Calculated properties

Task: estimate the r2SCAN result for Sc2N in R-3m.
Answer: London penetration depth without defects in r2SCAN, with any correction for spin-orbit coupling 66 nm, coherence length without defects in r2SCAN, with any correction for spin-orbit coupling 762 nm, product of λ and the phonons' mean square energy in r2SCAN, with any correction for spin-orbit coupling 547 meV² and logarithmic mean energy of the phonons that couple in r2SCAN, with any correction for spin-orbit coupling 32.1 meV

Task: estimate the Boltzmann equation in r2SCAN result for AgCuInGaTe4 in I-4.
Answer: share of the lattice thermal conductivity that is tunnelling between modes at 300 K by the Boltzmann equation in r2SCAN 2.30 %, ratio of the best direction's lattice thermal conductivity to the worst's at 300 K by the Boltzmann equation in r2SCAN 1.08, lattice thermal conductivity in its worst direction at 300 K by the Boltzmann equation in r2SCAN 3.45 W/(m K), mean width of the phonons, as a share of their frequency, at 300 K by the Boltzmann equation in r2SCAN 2.06 % and mean lattice thermal conductivity in r2SCAN at 300 K 3.64 W/(m K)

Q: What does Boltzmann equation in r2SCAN, with Na's mass set to 92 give for NaAl5Ti2O12 in Pbam (temperature: 300, mass of: Na, mass: 92.0)?
A: The mean lattice thermal conductivity at 300 K by the Boltzmann equation in r2SCAN, with one element's mass changed is 8.55 W/(m K), the lattice thermal conductivity in its best direction at 300 K by the Boltzmann equation in r2SCAN, with one element's mass changed is 17.52 W/(m K), the lattice thermal conductivity in its worst direction at 300 K by the Boltzmann equation in r2SCAN, with one element's mass changed is 3.96 W/(m K), the ratio of the best direction's lattice thermal conductivity to the worst's at 300 K by the Boltzmann equation in r2SCAN, with one element's mass changed is 4.43, the mean lattice thermal conductivity with one isotope of each element at 300 K by the Boltzmann equation in r2SCAN, with one element's mass changed is 8.64 W/(m K) and the mean width of the phonons, as a share of their frequency, at 300 K by the Boltzmann equation in r2SCAN, with one element's mass changed is 1.53 %.

Q: What does r2SCAN give for LiMgAlMo3O12 in R-3?
A: The calculated Kane energy of the transition across the least direct gap is 0.06 eV.

Q: What does r2SCAN+rVV10 give for Co3Ni13 in Amm2?
A: The bulk modulus is 229 GPa.

Task: estimate the linear response in PBEsol result for Ba3Sn5 in Cmcm.
Answer: electron-phonon coupling λ 0.47

Q: What does r2SCAN give for BaRhCd in Pnma?
A: The net moment is 0.0 μB/atom.

Q: What does r2SCAN give for a (301)-oriented Nb8V surface in I4/mmm?
A: The surface energy is 2.2 J/m2.